Computed values

1. gas-phase reaction SiCl3(CH2CH2CH3) + Si(O)(OSiH3)3 → SiCl3(CH2CH2CH2) + Si(OH)(OSiH3)3, second reactant: a molecular model of a non-bridging oxygen, which is an Si-O radical; surface modeled: silica: CCSD(T)//ωB97X-D3(BJ) (remark: not checked against measurements) ΔH_rxn at 298 K -90.7 kJ mol⁻¹
2. vapor-phase ligand metathesis of WF6 with TiCl4 giving WClF5 and TiCl3F: ωB97M-V//ωB97X-D3(BJ) (remark: not checked against measurements) ΔH_rxn at 298 K 15.0 kJ mol⁻¹, ΔG_rxn (100 °C, 1 bar) 5.1 kJ mol⁻¹, ΔG_rxn (200 °C, 1 bar) 2.3 kJ mol⁻¹, ΔG_rxn (300 °C, 1 bar) -0.4 kJ mol⁻¹, ΔG_rxn (400 °C, 1 bar) -3.2 kJ mol⁻¹
3. the gas-phase protolysis NbBr5 + N2H4 → Nb(NH2NH)Br4 + HBr: CCSD(T)//ωB97X-D3(BJ) (remark: the same calculation in ωB97M-V missed its lab check on transition metals' reaction enthalpies) ΔH_rxn at 298 K -46.0 kJ mol⁻¹
4. the gas-phase reaction GeCl3(NHiPr) → GeCl3(NH2) + propene: ωB97M(2)//PBE0-D3(BJ) (remark: not checked against measurements) enthalpy of reaction at 298 K 74.8 kJ mol⁻¹
5. gas-phase reaction V(OMe)4 + NH3 → V(NH2)(OMe)3 + MeOH: CCSD(T)//PBE0-D3(BJ) (remark: not checked against measurements) enthalpy of reaction at 298 K 46.0 kJ mol⁻¹
6. the gas-phase abstraction Ru(C2H5)Cp(CO)2 + H → Ru(C2H4)Cp(CO)2 + H2: ωB97M-V//ωB97X-D3(BJ) (remark: this method missed its lab check on transition metals' reaction enthalpies) ΔH_rxn at 298 K -48.3 kJ mol⁻¹, ΔG_rxn (100 °C, 1 bar) -59.1 kJ mol⁻¹, ΔG_rxn (200 °C, 1 bar) -62.3 kJ mol⁻¹, ΔG_rxn (300 °C, 1 bar) -65.7 kJ mol⁻¹, ΔG_rxn (400 °C, 1 bar) -69.2 kJ mol⁻¹
7. protolysis reaction TaCl5(g) + (CH3)3CNH2(g) → Ta((CH3)3CNH)Cl4(g) + HCl(g): r2SCAN-D4//ωB97X-D3(BJ) (remark: the same calculation in ωB97M-V missed its lab check on transition metals' reaction enthalpies) ΔH_rxn at 298 K 21.6 kJ mol⁻¹
8. gas-phase reaction CH2CCHC(CH2)OH → CH2C(OH)CHCCH + H: ωB97M-V//PBE0-D3(BJ) (remark: not checked against measurements) enthalpy of reaction at 298 K 350.9 kJ mol⁻¹
9. gas-phase reaction Si3H8 → SiH3SiHSiH3 + H: ωB97M(2)//PBE0-D3(BJ) (remark: not checked against measurements) enthalpy of reaction at 298 K 363.9 kJ mol⁻¹
10. the gas-phase reaction AlHI2 → AlI + HI: PBE0-D3(BJ) (remark: the same calculation in ωB97M-V missed its lab check) enthalpy of reaction at 298 K 203.8 kJ mol⁻¹, entropy change of the reaction at 298 K and 1 bar 128 J/(mol K)
11. the gas-phase reaction SiH2(CH3)2 → SiH2CH3 + CH3: r2SCAN+rVV10//PBE0-D3(BJ) (remark: not checked against measurements) enthalpy of reaction at 298 K 348.6 kJ mol⁻¹
12. gas-phase reaction AlBrCl2 → AlCl2 + Br: ωB97M-V//PBE0-D3(BJ) (remark: not checked against measurements) enthalpy of reaction at 298 K 410.2 kJ mol⁻¹
13. gas-phase reaction Si(CH3)3(OCH3) + SiH3OH → Si(CH3)3(OSiH3) + CH3OH, second reactant: a molecular model of a lone silanol, in its smallest model; surface modeled: silica: CCSD(T)//ωB97X-D3(BJ) (remark: not checked against measurements) ΔH_rxn at 298 K -18.1 kJ mol⁻¹
14. the gas-phase reaction Al(C2H5)2(CH3) → Al(C2H5)(CH2)(CH3) + CH3: ωB97M-V//PBE0-D3(BJ) in PySCF (remark: not checked against measurements) enthalpy of reaction at 298 K 343.7 kJ mol⁻¹
15. gas-phase reaction SiCl3OC(CH3)(CHC(CH3)(O)) → CH3C(O)CHCCH2 + SiCl3OH: CCSD(T)//PBE0-D3(BJ) (remark: not checked against measurements) enthalpy of reaction at 298 K 115.8 kJ mol⁻¹
16. gas-phase reaction BH2N(CH3)2 → BH2N(CH2)(CH3) + H: ωB97M(2)//PBE0-D3(BJ) (remark: not checked against measurements) enthalpy of reaction at 298 K 395.0 kJ mol⁻¹
17. gas-phase reaction IrCp(C2H4)2 + NH3 → Ir(NH2)(C2H4)2 + CpH: ωB97M(2)//PBE0-D3(BJ) (remark: not checked against measurements) enthalpy of reaction at 298 K 245.6 kJ mol⁻¹
18. gas-phase oxidative addition Rh(C2H4)(acac) + SiH2Cl2 → Rh(SiH2Cl)(C2H4)(acac)Cl, acac: acetylacetonate: ωB97M-V//ωB97X-D3(BJ) (remark: this method missed its lab check on transition metals' reaction enthalpies; the bond is only partly broken in the product) ΔH_rxn at 298 K -117.5 kJ mol⁻¹, ΔG_rxn (100 °C, 1 bar) -48.4 kJ mol⁻¹, ΔG_rxn (200 °C, 1 bar) -29.4 kJ mol⁻¹, ΔG_rxn (300 °C, 1 bar) -10.6 kJ mol⁻¹, ΔG_rxn (400 °C, 1 bar) 8.1 kJ mol⁻¹
19. gas-phase reaction Se(OiPr)2 → Se(OH)(OiPr) + propene: CCSD(T)//PBE0-D3(BJ) (remark: not checked against measurements) enthalpy of reaction at 298 K 73.2 kJ mol⁻¹
20. gas-phase reaction As(NMe2)3 + H2O → As(NMe2)2(OH) + HNMe2: r2SCAN-D4//PBE0-D3(BJ) (remark: not checked against measurements) enthalpy of reaction at 298 K -21.4 kJ mol⁻¹
21. gas-phase reaction SbH2F → SbH + HF: CCSD(T)//PBE0-D3(BJ) (remark: not checked against measurements) enthalpy of reaction at 298 K 107.6 kJ mol⁻¹
22. the gas-phase addition CrO2Cl2 + H2 → Cr(OH)2Cl2: PBE0-D3(BJ)//ωB97X-D3(BJ) (remark: not checked against measurements) ΔH_rxn at 298 K -257.5 kJ mol⁻¹
23. the gas-phase abstraction SiH2(CH3)2 + OH → SiH(CH3)2 + H2O: ωB97M-V//ωB97X-D3(BJ) ΔH_rxn at 298 K -94.1 kJ mol⁻¹, ΔG_rxn (100 °C, 1 bar) -100.0 kJ mol⁻¹, ΔG_rxn (200 °C, 1 bar) -101.4 kJ mol⁻¹, ΔG_rxn (300 °C, 1 bar) -102.8 kJ mol⁻¹, ΔG_rxn (400 °C, 1 bar) -104.0 kJ mol⁻¹
24. gas-phase oxidative addition Rh(acac) + N2H4 → Rh(acac)(NH2)2, acac: acetylacetonate: r2SCAN-D4//ωB97X-D3(BJ) (remark: the same calculation in ωB97M-V missed its lab check on transition metals' reaction enthalpies; a ground state's spin is unsure) ΔH_rxn at 298 K -326.6 kJ mol⁻¹
25. vapor-phase ligand metathesis of SiH2I2 with AlCl3 giving SiHClI2 and AlHCl2: PW6B95-D3(BJ)//ωB97X-D3(BJ) (remark: not checked against measurements) ΔH_rxn at 298 K 55.8 kJ mol⁻¹
26. gas-phase reaction RuCpEt(CO)2 + SiH4 → RuCpH(CO)2 + SiH3Et: r2SCAN-D4//PBE0-D3(BJ) (remark: not checked against measurements) enthalpy of reaction at 298 K -59.5 kJ mol⁻¹
27. gas-phase reaction Al(N(CH3)2)(C2H5)2 → Al(N(CH3)2)(C2H5)(CH2) + CH3: rev-vdW-DF2//PBE0-D3(BJ) (remark: not checked against measurements) enthalpy of reaction at 298 K 336.4 kJ mol⁻¹
28. gas-phase reaction SiF2(CH3)2 → SiF2(CH2)(CH3) + H: ωB97M-V//PBE0-D3(BJ) (remark: not checked against measurements) enthalpy of reaction at 298 K 429.5 kJ mol⁻¹
29. gas-phase reaction Ta(CH3O)5 → TaO(CH3O)4 + CH3: optB88-vdW//PBE0-D3(BJ) (remark: not checked against measurements) enthalpy of reaction at 298 K 343.6 kJ mol⁻¹
30. gas-phase reaction Al(CH3CH2CH2CH2)(CH3)2 → Al(CH3CH2CH2CH2)(CH3) + CH3: optB88-vdW//PBE0-D3(BJ) (remark: not checked against measurements) enthalpy of reaction at 298 K 326.7 kJ mol⁻¹
31. gas-phase reaction ScCp3 + NH3 → ScCp2(NH2) + CpH: ωB97M-V//PBE0-D3(BJ) (remark: not checked against measurements) enthalpy of reaction at 298 K 16.3 kJ mol⁻¹, ΔGr at 298 K and 1 bar 1 kJ mol⁻¹, ΔGr at 500 K and 1 bar -9 kJ mol⁻¹, ΔGr at 700 K and 1 bar -19 kJ mol⁻¹
32. gas-phase reaction Al(CH3CH(CH2)CH3)2Cp → Al(CH3CH(CH2)CH3)(CH3CHCH2)Cp + CH3: r2SCAN+rVV10//PBE0-D3(BJ) (remark: not checked against measurements) enthalpy of reaction at 298 K 294.0 kJ mol⁻¹